Computed values

Calculations on the ionizing electron collision that splits a free PdCl molecule to give Cl + Pd⁺ + 2e with PBE0-D3(BJ)//ωB97X-D3(BJ) (remark: not checked against measurements; includes a large, rough spin-orbit shift) yield a thermochemical onset at 0 K of 11.26 eV. With r²SCAN with spin–orbit coupling + Boltzmann transport with a constant mean free path, we obtain for La3GaBr3 (space group Pm-3m) (r2SCAN structure) (remark: the same calculation in r2SCAN missed its lab check; without dispersion, so weakly bound layers or chains may lie too far apart) an ordinary low-field Hall coefficient R_H at 295 K (negative for electrons) of -10.9 ×10⁻¹⁰ m³/C.